{"compound": "interstitial O in amorphous In-Ga-Zn oxide (In:Ga:Zn = 3:1:1)", "system": "at a site where it rests at charge 0 as a peroxide ion, with O bonded to In at 2.16 Å, In at 2.26 Å, In at 2.42 Å, and O bonded to In at 2.23 Å, In at 2.30 Å, In at 2.35 Å", "method": "HSE", "remark": "a learned potential made the glass; not checked against measurements, and a related check on crystals missed; the RPA puts such levels lower in energy; one site in one model", "E_CBM - E(0/2-) [eV]": 0.41}
{"compound": "cluster of 2 Cu atoms on the 2×1-reconstructed Si(100) surface with one Cl adsorbed on each dimer atom", "system": "lowest-lying isomer found, unreacted with the support", "method": "rev-vdW-DF2", "remark": "the same calculation in r2SCAN+rVV10 missed its lab check; an atom lies within the surface; rests on an intact structure that is metastable against reacting with the surface", "energy per atom to break the cluster up completely into isolated adatoms on the surface [eV]": 0.40, "energy cost of splitting off one atom as an isolated adatom [eV]": 0.79, "excess energy per atom relative to the bulk metal [eV]": 1.45, "per-atom atomization energy of the supported cluster, to free atoms and the bare surface [eV]": 2.15}
{"compound": "a free-standing (110) film of 6 cation layers cut from tetragonal (P42/nmc) Hf0.5Zr0.5O2", "system": "indexed on a 3.6 × 3.6 × 5.2 Å cell, Hf and Zr in alternate planes, with 4 H2O taken up on each face per 26 Å² cell", "method": "one-shot HSE06 on r2SCAN+rVV10 orbitals and geometries", "remark": "not checked against measurements; some molecules are loosely bound and turn easily; sensitive to the arrangement of H", "ionisation potential shift relative to the clean slab (measured from the bulk valence band maximum, averaged over the two faces) [eV]": -1.46}
{"compound": "decomposition of adsorbed Si(CH3)2(CHCH2) to adsorbed Si(CH3)2 and adsorbed CH2CH on Al-terminated θ-CuAl2(001)", "method": "rev-vdW-DF2", "length of the breaking C-Si bond in the transition state [Å]": 2.53, "magnitude of the TS imaginary frequency with the slab atoms held fixed [1/cm]": 46, "Q_ads^TS (Bader, net) [e]": -2.23, "ZPE correction to the forward barrier [eV]": -0.05}
{"compound": "amorphous InGaZnO4 with a low mass density of 4.75 g cm⁻³", "system": "metal atom (of those within 4 Å) whose 1s level changes most at interstitial H (charge +1)", "method": "r2SCAN ΔSCF", "remark": "not checked against measurements; a learned potential made the glass; without the cell's charged background, about 0.2 eV higher per unit of positive charge; some sites include a lasting rearrangement of the glass", "In 3d BE shift vs. the defect-free film's In mean (average of the 7 sites with 5 O as bonded neighbors) [eV]": 0.36, "In 3d BE shift vs. the defect-free film's In mean (average of the 3 sites with 6 O as bonded neighbors) [eV]": 0.35}
{"compound": "zb-AlN:Mg,Ti with Mg on 16.7% and Ti on 16.7% of cation sites", "system": "cell and ions relaxed to zero stress, single Al32Mg8Ti8N48 SQS cell", "method": "r2SCAN+rVV10", "volume per cation [Å³]": 22.09}
{"compound": "a-SiO2 with an OH site density of 4.1 sites/nm²", "system": "reaction O-H* + RuO4 → O-RuO3(OH)* at a full inhibitor layer of trimethoxy(phenyl)silane (bound by SiPh(OMe)3 + H* → SiC8H11O2* + CH4O; 2.1 per nm²), in-plane cell area 1.45 nm², pressure of the gas 10 Pa", "method": "transition-state theory on rev-vdW-DF2//r2SCAN+rVV10", "remark": "not checked against measurements; one patch of a glass that a learned potential made; the product can fall back, so it assumes a further step that takes 1 s; the slab has a lower form; with estimated vibrations", "lg(r_net / s⁻¹) per site, competing pathways excluded, T = 150 °C": -23.1, "lg(r_net / s⁻¹) per site, competing pathways excluded, T = 250 °C": -21.0, "lg(r_net / s⁻¹) per site, competing pathways excluded, T = 350 °C": -19.6}
{"compound": "zinc-blende boron monoarsenide", "system": "H_i defect, q = -1, no scattering by free electrons or holes", "method": "HSE06 (partly with r2SCAN force constants) + T-matrix and Boltzmann transport", "remark": "the same calculation in r2SCAN missed its lab check on dopants that give free carriers; from a small supercell, whose images affect the defect strongly", "defect concentration at which κ_latt(300 K) is 10% below its defect-free value [cm⁻³]": 7.6e+17, "defect concentration at which κ_latt(300 K) is 50% below its defect-free value [cm⁻³]": 7.8e+18}
{"compound": "OH-covered wurtzite CoO(0001) (5.7 bridging OH/nm²) as a model for the native oxide on Co", "system": "reaction [C4H9S]* + Ru(EtCp)2 → EtCp* + [C4H9S]Ru(EtCp) (Ru(EtCp)2 = bis(ethylcyclopentadienyl)ruthenium) at a full inhibitor layer of butanethiol (bound by BuSH + OH* → C4H9S* + H2O; 5.7 per nm²), less one molecule per cell,, in-plane cell area 1.40 nm²", "method": "r2SCAN+rVV10", "remark": "not checked against measurements; from a constrained structure, not a true saddle", "ETS − E(separated reactants) [eV]": 5.92, "ΔE‡ (from the adsorbed state) [eV]": 6.53}
{"compound": "a-Al2O3 with an OH site density of 7.2 sites/nm²", "system": "dicarbonyl(cyclopentadienyl)(ethyl)ruthenium adsorbed, in-plane cell area 1.11 nm²", "method": "ωB97M-V//r2SCAN+rVV10", "remark": "not checked against measurements; includes a surface proton's move; one patch of a glass that a learned potential made; the slab has a lower form", "E_ads of the molecule (negative = bound) [eV]": -1.00}
{"compound": "O2 adsorbed on Si-terminated ZrSi2(021) (axes c < a < b)", "method": "rev-vdW-DF2", "remark": "some starts fell apart, so it may be short-lived", "change in zero-point vibrational energy (ZPVE) upon adsorption [eV]": 0.05, "Bader net charge Q_ads [e]": -1.37, "adsorbate-induced work function change, one adsorbate per 0.92 nm² [eV]": 0.36, "upper end of the adsorbate's harmonic vibrational spectrum [1/cm]": 796}
{"compound": "gas-phase dissociative electron attachment e⁻ + tBuOH → (CH3)2COH + CH3⁻", "system": "parent molecule: tert-butanol", "method": "PBE0-D3(BJ)//ωB97X-D3(BJ)", "remark": "not checked against measurements", "minimum energy thermochemically required for the reaction at 0 K [eV]": 3.50}
{"compound": "Ge dangling bond backed by two Si and one Ge near the interface of SiO2 on relaxed Si0.75Ge0.25(001)", "system": "0.9 Å into the Si0.75Ge0.25 from interface 1, total charge 0, reaction: Ge• + H2 → Ge-H + H", "method": "HISS", "remark": "one path at one site in one model; the released atom ends up bonded, not free; an end point may not be fully relaxed; the same calculation in HSE06 missed its lab check", "energy of the reaction-path starting point relative to the neutral dangling bond and H2 at infinite separation [eV]": 0.04, "ETS relative to neutral DB + H2(g) [eV]": 1.39, "FS energy referenced to the separated reactants, neutral dangling bond and gas-phase H2 [eV]": 0.85, "E(separated products) − E(separated reactants) [eV]": 1.19}
{"compound": "initially adsorbate-free monoclinic HfO2(-111) after uptake of 1.5 HCl per nm²", "system": "1.31 nm² slab cell", "method": "RPBE//r2SCAN+rVV10", "surface-modification-induced change in vacuum level relative to the electrostatic potential at the slab center [eV]": 0.11}
{"compound": "In-site-doped InP (F-43m) with 7.3×10²⁰ Si atoms per cm³ (3.7% of that sublattice)", "system": "neutral dopant repeated periodically, cell clamped at the dopant-free r2SCAN+rVV10 lattice, SO coupling ignored", "method": "LAK on r2SCAN geometries", "remark": "not checked against measurements", "change in VBM energy due to doping, with the host atom cores as reference [eV]": -0.053, "valence-band-edge spectral weight after doping [%]": 96, "Si contribution to the valence band maximum [%]": 0.3, "conduction-band shift ΔEc relative to the undoped crystal, aligned at the host cores [eV]": -0.244, "remaining spectral weight at the bottom of the conduction band [%]": 73, "percentage contribution of silicon to the conduction band minimum (CBM) [%]": 7.2}
{"compound": "pair of Ru(0001) electrodes separated by amorphous Al2O3", "system": "Al atom (bonded to 4 O at 1.74 to 1.77 Å; 4.4 Å into the amorphous Al2O3 from the electrode's outer plane) in a stack", "method": "r2SCAN ΔSCF", "remark": "atoms' shifts narrowly missed their lab check; one small model of the interface; the stack has a lower, rebuilt form; the oxide's binding energies are probably too high", "Al 2p core-level binding energy referenced to EF and calibrated against one experimental peak [eV]": 75.12}
{"compound": "bare W(110)", "system": "inhibitor layer of methanesulfonic acid (bound by MeSO3H → CH3SO3* + ½ H2), 1.48 nm² cell", "method": "RPBE//r2SCAN+rVV10", "remark": "r2SCAN+rVV10 missed its lab check on layers' densities and losses", "incremental reaction energy per molecule from 0 to 0.7 molecules per nm² [eV]": -1.35, "incremental reaction energy per molecule from 0.7 to 1.3 molecules per nm² [eV]": -1.21, "incremental reaction energy per molecule from 1.3 to 2 molecules per nm² [eV]": -1.07, "incremental reaction energy per molecule from 2 to 2.7 molecules per nm² [eV]": -1.11, "incremental reaction energy per molecule from 2.7 to 3.4 molecules per nm² [eV]": -1.24, "incremental reaction energy per molecule from 3.4 to 4 molecules per nm² [eV]": -0.97}
{"compound": "Al (aluminium)", "space_group": "Fm-3m", "system": "Nb_Al at the (111) CTB", "method": "r2SCAN (VASP)", "remark": "this method missed its lab check; the reference site may not be converged; no larger than its uncertainty", "change in fault energy per 1% of sites, estimated for a dilute random solid solution [mJ/m²]": 6.7}
{"compound": "alpha-trisilicon tetranitride", "space_group": "P31c", "system": "P_i defect", "method": "G0W0 from r2SCAN + r2SCAN relaxation energies", "remark": "a lower state may be missing; an unsure finite-size correction; the host's gap may be too narrow; not converged with the cell's size; not checked against measurements", "E(3+/2+) - E_VBM [eV]": 0.96}
{"compound": "gas-phase reaction CH3CH(CH3)NCH2 → CH3CHNCH2 + CH3", "method": "RPBE//PBE0-D3(BJ)", "remark": "not checked against measurements", "ΔH_298K of reaction [kJ mol⁻¹]": 260.8}
{"compound": "gaseous SiH(NH2)3", "system": "name: triaminosilane", "method": "CCSD(T)//ωB97X-D3(BJ)", "remark": "not checked against measurements", "vertical ionization energy [eV]": 9.41, "ionization energy (adiabatic) [eV]": 8.86}
{"compound": "Zr_Mo defect in a free-standing 2H-MoS2 monolayer", "method": "r2SCAN+rVV10", "remark": "such values missed their lab check", "E(+/0) - E_VBM [eV]": -0.21, "E_CBM - E(+/0) [eV]": 1.98, "vacuum-aligned ε(+1/0) [eV]": -6.37, "E(0/-) - E_VBM [eV]": 0.68, "E_CBM - E(0/-) [eV]": 1.09, "vacuum-aligned ε(0/-1) [eV]": -5.48}
{"compound": "an isolated pair of neutral Zr and Lu atoms", "system": "lowest electronic state found, relative to the separate atoms", "method": "scalar-relativistic CCSD(T)", "remark": "not checked against measurements", "interatomic potential at 0.35 Å [eV]": 9585.8, "interatomic potential at 1.2 Å [eV]": 86.48, "interatomic potential at 1.3 Å [eV]": 55.73, "interatomic potential at 1.4 Å [eV]": 36.04, "interatomic potential at 1.5 Å [eV]": 23.01, "interatomic potential at 1.6 Å [eV]": 14.43}
{"compound": "Ru(cyclo[CH2CHCHCHCHCH]) adsorbed on Ru/Si-terminated CsCl-type RuSi(110)", "method": "optB88-vdW//rev-vdW-DF2", "remark": "the same calculation in rev-vdW-DF2 missed its lab check", "reaction energy of formation from solid ruthenium, gaseous CH4 and gaseous H2 [eV]": 6.12}